Simulation summary

When a (010) slab of orthorhombic In5NP3As (space group Imm2, no. 44) (8.2 Å slab) is calculated with LDA, the ionization potential is 5.1 eV.
We ran PBEsol on S_Te in cubic ordered Cd0.75Hg0.25Te (space group P-43m, no. 215) (on 1 of 16 sublattice sites) and found that its lattice constant a is 6.457 Å, its mean distance from the doped site to its 4 nearest neighbours is 2.577 Å and its change in volume per atom is -1.869 %.
We ran LDA on a (001) slab of monoclinic PdNi (space group C2/m, no. 12) (4.3 Å slab) and found that its magnetic moment is 0.5 μB/atom.
We ran PBEsol on trigonal CoNiCu (space group P3m1, no. 156) and found that its magnetic moment is 0.7 μB/atom.
When Fe_Sn in cubic perovskite BaSnO3 (25% Fe substitution) is calculated with PBE, the computed gap between filled and empty levels is 0.000 eV.
We ran AM05 on VAlO3 (space group R-3) and found that its largest spin moment on one atom is 1.806 μB.
When rhombohedral SnCSi6 (space group R3m, no. 160) is calculated with vdW-DF-cx, the density of states within about 0.4 eV of the Fermi level is 0.136 states/eV per atom.
When the (010) surface of CoNiGeSi (space group P21/m) (6.5 Å film) is calculated with LDA, the density of states within about 0.2 eV of the Fermi level is 0.725 states/eV per atom.
We ran PBEsol on monoclinic HfSn3O8 (space group P2/m, no. 10) and found that its formation energy is -2.2 eV/atom.
When the (010) surface of In4AlP3Sb2 (space group R3m) (8.6 Å film) is calculated with HSE06+D3(BJ), the electron affinity is 3.7 eV.
We ran SevenNet-l3i5 (machine-learned potential) on rhombohedral NbSiC2 (space group R3m, no. 160) and found that its shear modulus (Hill average) is 66.93 GPa, its Young's modulus (Hill average) is 179.7 GPa, its elastic constant C11 is 308.8 GPa, its elastic constant C12 is 127.3 GPa, its elastic constant C13 is 124.4 GPa and its elastic constant C33 is 337.4 GPa.
When Ta substituting for Nb in WNbSe2Te2 (space group P3m1) (1 in 4) is calculated with optB88-vdW, the density of states within about 0.4 eV of the Fermi level is 0.436 states/eV per atom.
We ran rev-vdW-DF2 on a sheet of CdPb3O4 (space group P4mm) (2 layers) and found that its mean distance to the nearest neighbour is 2.305 Å, its height between the outermost atoms is 15.54 Å and its mean spacing of the layers is 9.059 Å.
When the (001) surface of rock-salt PbTe (space group Fm-3m) (16.1 Å film) is calculated with PBEsol, the mean distance to the nearest neighbour is 3.114 Å, the distance between the film's outermost nuclei is 12.88 Å and the shortest distance between two atoms is 3.050 Å.
When a (110) slab of L21 Co2FeAl (6.0 Å slab) is calculated with PBEsol, the mean distance to the nearest neighbour is 2.393 Å, the distance between the film's outermost nuclei is 4.232 Å and the shortest distance between two atoms is 2.372 Å.
When Y2ScInF12 (space group I-42m) is calculated with PBEsol (remark: doubtful), the hole mass (harmonic mean over directions) is 3.807 m_e.
We ran r2SCAN on Ta3SiGe4 (space group P-43m) and found that its density of states within about 0.4 eV of the Fermi level is 0.686 states/eV per atom.
When the (0001) surface of hexagonal-diamond Ge (space group P63/mmc) (6.7 Å film, hydrogen-capped) is calculated with HSE06, the ionization potential is 4.9 eV.
We ran LDA on a (001) slab of tetragonal MgCuAs (space group P4/nmm, no. 129) (12.6 Å slab) (remark: doubtful: it includes the strain energy of another functional's geometry) and found that its surface energy is 0.7 J/m2.
We ran AM05 on Au_Ag (site 1 of 2) in rhombohedral Ag (space group R-3m, no. 166) (16.7% Au substitution) and found that its density of states within about 0.4 eV of the Fermi level is 0.269 states/eV per atom.
We ran PBE+D3(BJ) on a two-dimensional structure of trigonal SnSSe (space group P3m1, no. 156) (2 layers thick) and found that its cleavage energy is 0.3 J/m2.
When a (110) slab of B2 CoAl (space group Pm-3m, no. 221) (18.1 Å slab) is calculated with r2SCAN (remark: doubtful: it includes the strain energy of another functional's geometry), the surface energy is 2.4 J/m2.
We ran PBE on CaCrO4 (space group I41/amd) (remark: doubtful) and found that its hole mass (harmonic mean over directions) is 4.973 m_e.
When a two-dimensional structure of matlockite-type CaHBr (1L) is calculated with r2SCAN+D4, the ionization potential is 7.2 eV.